Calculated properties

hydroxylated (101) face of α-cristobalite SiO2 with 4.9 OH nm⁻² present as single silanols, band of the Ru-C stretch of C bonded to O and Ru (one mode per cell) at the reacting site after the step O-Ru(C5H5)(CO)2* + H2O → O-Ru(OH)(CO)2* + CpH (earlier: RuCpEt(CO)2 binds at O-H and loses Et as C2H6), 1.6 nm² cell / r2SCAN+rVV10 (remark: not checked against measurements; the product may have lower forms) / infrared intensity (per cell, field normal to the surface): 1.6 km/mol
near-interface H interstitial at Al2SiO5 on GaN(0001), 2.8 Å into the amorphous Al2SiO5 from interface 2, the N face, (000-1), of GaN against Al2SiO5, bonded to 1 O at charge +1, bonded to 1 Al at charge -1 / HSE (remark: one site in one model; one charge is only metastable; its depth differs with its charge; this method missed its lab check) / transition level above valence band of GaN (+1/0): 5.62 eV / transition level below conduction band of GaN (+1/0): -2.41 eV / transition level above valence band of amorphous Al2SiO5 (+1/0): 6.53 eV / transition level below conduction band of amorphous Al2SiO5 (+1/0): -0.81 eV / transition level above valence band of GaN (+1/-1): 3.56 eV / transition level below conduction band of GaN (+1/-1): -0.35 eV
luzonite Ga0.75Al0.25As [P-43m], Sb atom occupying a Ga lattice site (Sb_Ga), an ordered alloy, in the growth that favours it most, with chemical potentials relative to the elements of 0 eV for Sb and -0.9 eV for Ga / r2SCAN with HSE06 band edges (remark: not checked against measurements) / formation energy with Fermi level at valence band top (charge +2): 0.09 eV / formation energy with Fermi level at valence band top (charge +1): 0.79 eV / formation energy with Fermi level at valence band top (charge 0): 1.92 eV / formation energy with Fermi level at valence band top (charge -1): 3.75 eV / formation energy with Fermi level at valence band top (charge -2): 5.73 eV / formation energy with Fermi level in mid gap: 1.62 eV
hydroxylated monoclinic ZrO2(-111), with 4.5 bridging OH per nm², C atom (bonded to 3 H and C; one of 3 alike) of intact adsorbed (3-aminopropyl)triethoxysilane, coverage 0.75 per nm² / r2SCAN+rVV10 (remark: a bond of the surface opens) / shortest bond length C-H: 1.09 Å / longest bond length C-H: 1.10 Å / bond length C-C: 1.51 Å / height above the adsorbate-free surface's top heavy atom: 1.5 Å